DFT-PBE predicts that L1_2 Al₃Sc at Sc richness 0.3 has a mean work function of 4.23 eV and an average of the surface stress of 1.62 N/m.